First-principles data

When a pair made of a La substitutional on Hf and a W substitutional on Hf (La(Hf)–W(Hf)) in monoclinic HfO₂ (charge -1, spin 1, about C1 symmetry, nucleus: Hf with 7 O at 2.05 to 2.26 Å, 3.4 Å from the atom with the most spin) is calculated with DFT-HSE06 (remark: hardly checked against measurements for such a metal; the isotropic part lacks core polarization), the Hf-177 isotropic HFCC is 6.67 MHz and the ¹⁷⁷Hf anisotropic hyperfine parameter b (A∥ = a + 2b) is -0.21 MHz.